Computed values

With HSE, we obtain for the Pt_Mg defect in Mg1 O1 (charge 0, spin 1, about Oh symmetry, nucleus: Mg with 6 O at 2.10 to 2.12 Å, 2.99 Å from the atom with the most spin, mean of 12 alike) an e²qQ/h for ²⁵Mg of 1.74 MHz, a η_EFG of 0.20 and a spin-up minus spin-down electron count in the atom's Voronoi cell of -0.003 electrons.